First-principles data

Calculations on a C atom (bonded to O and W; one of 5 alike) of intact adsorbed W(CO)6 on bare, unpassivated (100) TiN (at a coverage of 0.86/nm²) with r2SCAN on r2SCAN+rVV10 geometries (remark: a charge-transfer final state, so the main line may lie higher) yield a Bader charge on core-ionised C, counting the hole's positive charge of 0.22 e and an increase in the adsorbate's Bader electron population with the core hole (an overestimate of the charge transfer) of 1.03.
With r2SCAN+rVV10, we obtain for a substrate-free Hf₀.₅Zr₀.₅O₂ film 6 cation layers thick, cut parallel to the (110) plane of the tetragonal P42/nmc crystal (indexed with a = 3.6 Å, b = 3.6 Å, c = 5.2 Å, Hf and Zr on alternating planes, each surface with 2 NH in place of O per 26 Å²) (remark: not checked against measurements; it may have no barrier to the lower form; only metastable) a relative change in interlayer spacing from the bulk value for cation layers 1 and 2 (layer 1 at the surface, mean of the two faces) of -4.2 %, a relative change in interlayer spacing from the bulk value for cation layers 2 and 3 (layer 1 at the surface, mean of the two faces) of 1.2 % and a relative change in interlayer spacing from the bulk value for cation layers 3 and 4 (layer 1 at the surface, mean of the two faces) of 0.5 %.